{"formula": "4H-carborundum", "case": "complex formed by the C vacancy and Mg at the Si position (V_C–Mg_Si), 4H polytype, charge +1, spin 1/2, on the hexagonal site of Si and the quasi-cubic site of C, about C1 symmetry", "xc": "DD-PBE0 on HSE06 geometries", "net spin on all the C atoms [electrons]": 0.89, "net spin on all the Mg atoms [electrons]": 0.05, "net spin on all the Si atoms [electrons]": 0.06}